DFT results

Compound & Case & Method & ¹¹B Fermi contact term A$_{iso}$ [MHz] & ¹¹B anisotropic hyperfine constant b (A∥ = a + 2b) [MHz] & e²qQ/h for ¹¹B [MHz] & Spin-up minus spin-down electron count in the atom's Voronoi cell [electrons] \\
\hline
hexagonal BN & $\mathrm{C_{B}}$-$\mathrm{Al_{B}}$ associate, at the measured lattice, charge 0, spin 1/2, about C1 symmetry, nucleus: B with 3 N at 1.42 to 1.48 Å, 2.49 Å from the atom with the most spin & DD-PBE0 on HSE06 geometries & 6.17 & 3.49 & 3.36 & 0.056 \\